{"formula": "rhombohedral BaNi3", "sg": "R-3m, No. 166", "xc": "PET-OMat-S (machine-learned potential)", "Voigt–Reuss–Hill shear modulus [GPa]": 28.75, "VRH Young's modulus [GPa]": 75.53, "c11 [GPa]": 166.7, "c12 [GPa]": 55.80, "c13 [GPa]": 20.53, "c33 [GPa]": 106.1}
{"formula": "cubic K2SnH6", "sg": "Fm-3m, No. 225", "xc": "MACE-MPA-0 (machine-learned potential)", "Voigt–Reuss–Hill shear modulus [GPa]": 4.77, "VRH Young's modulus [GPa]": 12.73, "c11 [GPa]": 21.23, "c12 [GPa]": 8.65, "c44 [GPa]": 3.96, "Poisson's ratio from the Hill-averaged bulk and shear moduli": 0.335}
{"formula": "orthorhombic CaIr2C2", "sg": "Fddd, No. 70", "xc": "MACE-MPA-0 (machine-learned potential)", "Voigt–Reuss–Hill shear modulus [GPa]": 38.63, "VRH Young's modulus [GPa]": 107.2, "Poisson's ratio from the Hill-averaged bulk and shear moduli": 0.388, "v_L (polycrystal) [km/s]": 4.464, "speed of sound (shear waves, polycrystal) [km/s]": 1.910, "elastic-constant Debye temperature T_D [K]": 266.2}
{"formula": "cubic WMn2", "sg": "Fd-3m, No. 227", "xc": "SevenNet-l3i5 (machine-learned potential)", "Voigt–Reuss–Hill shear modulus [GPa]": 89.47, "VRH Young's modulus [GPa]": 236.8, "c11 [GPa]": 321.8, "c12 [GPa]": 174.6, "c44 [GPa]": 101.9, "Poisson's ratio from the Hill-averaged bulk and shear moduli": 0.324}
{"formula": "monoclinic Cs4KNaAt6", "sg": "C2/m, No. 12", "xc": "PET-MAD-S 1.6 (machine-learned potential)", "remark": "doubtful: it relaxed to a cell whose proportions differ from the given one's by over 8%", "Voigt–Reuss–Hill shear modulus [GPa]": 4.16, "VRH Young's modulus [GPa]": 10.93, "largest normal-mode wavenumber at the simulation cell's Brillouin-zone center [cm^-1]": 136.2, "excess enthalpy over a mechanical mixture of P-3m1 Cs2KAt3 and P-3m1 Cs2NaAt3 [meV per atom]": -1.386, "Poisson's ratio from the Hill-averaged bulk and shear moduli": 0.315, "v_L (polycrystal) [km/s]": 1.832}
{"formula": "tetragonal Ti2NiPd5", "sg": "I4/mmm, No. 139", "xc": "EAM (force field)", "Voigt–Reuss–Hill shear modulus [GPa]": 37.76, "VRH Young's modulus [GPa]": 103.9, "largest normal-mode wavenumber at the simulation cell's Brillouin-zone center [cm^-1]": 270.2, "excess enthalpy over a mechanical mixture of Pm-3m TiNi3 and Pm-3m TiPd3 [meV per atom]": 20.80, "Poisson's ratio from the Hill-averaged bulk and shear moduli": 0.376, "v_L (polycrystal) [km/s]": 4.511}
{"formula": "orthorhombic CdHg4SSe4", "sg": "Imm2, No. 44", "xc": "PET-OMAD-S (machine-learned potential)", "Voigt–Reuss–Hill shear modulus [GPa]": 13.61, "VRH Young's modulus [GPa]": 37.53, "Poisson's ratio from the Hill-averaged bulk and shear moduli": 0.379, "v_L (polycrystal) [km/s]": 3.050, "speed of sound (shear waves, polycrystal) [km/s]": 1.347, "elastic-constant Debye temperature T_D [K]": 149.2}
{"formula": "cubic ScIrCoAl", "sg": "F-43m, No. 216", "xc": "PET-OMat-S (machine-learned potential)", "Voigt–Reuss–Hill shear modulus [GPa]": 82.99, "VRH Young's modulus [GPa]": 214.2, "c11 [GPa]": 269.9, "c12 [GPa]": 120.4, "c44 [GPa]": 88.99, "Poisson's ratio from the Hill-averaged bulk and shear moduli": 0.290}
{"formula": "tetragonal YCu6Sb", "sg": "P4/mmm, No. 123", "xc": "MACE-MPA-0 (machine-learned potential)", "remark": "doubtful: the cell is unstable against strain in DFT", "Voigt–Reuss–Hill shear modulus [GPa]": 10.83, "VRH Young's modulus [GPa]": 31.24, "c11 [GPa]": 112.8, "c12 [GPa]": 75.53, "c13 [GPa]": 75.83, "c33 [GPa]": 127.1}
{"formula": "LaTi2GaC", "sg": "P4/mmm", "xc": "PET-OMat-S (machine-learned potential)", "Voigt–Reuss–Hill shear modulus [GPa]": 47.53, "VRH Young's modulus [GPa]": 122.5, "c11 [GPa]": 201.9, "c12 [GPa]": 94.73, "c13 [GPa]": 25.84, "c33 [GPa]": 186.8}
{"formula": "tetragonal ZrAuAg2", "sg": "I-4m2, No. 119", "xc": "PET-OMAD-S (machine-learned potential)", "Voigt–Reuss–Hill shear modulus [GPa]": 31.64, "VRH Young's modulus [GPa]": 87.74, "c11 [GPa]": 165.4, "c12 [GPa]": 90.93, "c13 [GPa]": 126.1, "c33 [GPa]": 147.1}
{"formula": "rhombohedral PbSn4Te5", "sg": "R-3m, No. 166", "xc": "PBEsol", "Voigt–Reuss–Hill shear modulus [GPa]": 29.05, "VRH Young's modulus [GPa]": 72.14, "c11 [GPa]": 83.74, "c12 [GPa]": 19.28, "c13 [GPa]": 36.27, "c33 [GPa]": 67.90}
{"formula": "CrVO4-type InPO4", "xc": "PET-OMAD-S (machine-learned potential)", "Voigt–Reuss–Hill shear modulus [GPa]": 52.80, "VRH Young's modulus [GPa]": 132.6, "Poisson's ratio from the Hill-averaged bulk and shear moduli": 0.256, "v_L (polycrystal) [km/s]": 5.824, "speed of sound (shear waves, polycrystal) [km/s]": 3.337, "elastic-constant Debye temperature T_D [K]": 478.8}
{"formula": "AgInGa2", "sg": "Pmm2", "xc": "PBEsol", "Voigt–Reuss–Hill shear modulus [GPa]": 5.37, "VRH Young's modulus [GPa]": 15.67, "Poisson's ratio from the Hill-averaged bulk and shear moduli": 0.459, "v_L (polycrystal) [km/s]": 2.995, "speed of sound (shear waves, polycrystal) [km/s]": 0.823, "elastic-constant Debye temperature T_D [K]": 104.8}
{"formula": "Zr2In2N", "sg": "R-3m", "xc": "MACE-MPA-0 (machine-learned potential)", "Voigt–Reuss–Hill shear modulus [GPa]": 45.22, "VRH Young's modulus [GPa]": 119.1, "c11 [GPa]": 180.5, "c12 [GPa]": 63.76, "c13 [GPa]": 69.79, "c33 [GPa]": 214.4}
{"formula": "Ta10MoW", "sg": "P-1", "xc": "PET-OMat-S (machine-learned potential)", "Voigt–Reuss–Hill shear modulus [GPa]": 41.63, "VRH Young's modulus [GPa]": 116.6, "largest normal-mode wavenumber at the simulation cell's Brillouin-zone center [cm^-1]": 191.8, "excess enthalpy over a mechanical mixture of C2/m Ta5Mo and C2/m Ta5W [meV per atom]": -0.166, "Poisson's ratio from the Hill-averaged bulk and shear moduli": 0.400, "v_L (polycrystal) [km/s]": 3.933}